{"compound": "an O vacancy with added 2 H near the interface of amorphous ZrO2 on amorphous Al2O3", "system": "0.1 Å into the amorphous Al2O3 from interface 1", "method": "r²SCAN", "remark": "one site in one model; includes a wider rearrangement of the stack; a lower structure may be missing; the passivant doesn't stay bonded at the defect; not checked against measurements", "energy gained by binding 2 separate interstitial H atoms from 4.7 Å into a-Al2O3 (positive if bound), E_F at the top of the a-ZrO2 valence band [eV]": 0.38, "E_bind (>0 if bound) with respect to 2 separate H_i at 4.7 Å inside a-Al2O3, E_F at the a-ZrO2 mid-gap [eV]": 0.38}